At the HSE06 level, a substitutional Tl impurity at the In site in In2SbBi (P-4m2, tetragonal) (1 in 16) shows a calculated largest gap near EF of 0.282 eV and a calculated HOMO-LUMO gap of 0.282 eV.

According to r2SCAN, Y6FeSn2 (P-62m, hexagonal) has a near-Fermi-level density of states (DOS, window half-width ≈ 0.2 eV) of 0.490 states/eV per atom, a degree of spin polarisation around EF of -6.34 % and a maximum atom-resolved spin moment of 2.671 μ_B.